Computed values

Task: estimate the harmonic transition-state theory on r2SCAN+rVV10//rev-vdW-DF2 result for the reaction Ru(cod)(CO)3* → Ru(CO)3* + cod* on Ru(0001) precovered with 7.5 O per nm² (1.59 nm² cell, cod: 1,5-cyclooctadiene) (remark: the same calculation in rev-vdW-DF2 missed its lab check on clean surfaces' barriers; the barrier may be far too high, as the path may not begin at the reactant's lowest pose; only an estimate, as no saddle converged; may be too fast, as any rise to the separated fragments isn't counted).
Answer: log10 of the reactive sticking probability at 300 °C, assuming no blocking by the layer 0.0

Q: What does harmonic transition-state theory on optB88-vdW//rev-vdW-DF2 give for the reaction CH3OH* → CH2OH* + H* on Mo(321) precovered with 9.0 CO per nm² (1.11 nm² cell) (remark: the same calculation in rev-vdW-DF2 missed its lab check on clean surfaces' barriers; the layer has a lower arrangement that the search missed; the search may have missed a lower arrangement of the layer; any barrier to entering the layer is left out)?
A: The log10 of the reactive sticking probability at 300 °C, assuming no blocking by the layer is -6.4.